Calculated properties

SiCl4 adsorbed on the Co(0001) surface by optB88-vdW//rev-vdW-DF2 (remark: the same calculation in rev-vdW-DF2 missed its lab check) => adsorption energy (negative values indicate binding) -0.55 eV, formation energy taking HCl(g), SiH4(g) and H2(g) as reference states -3.81 eV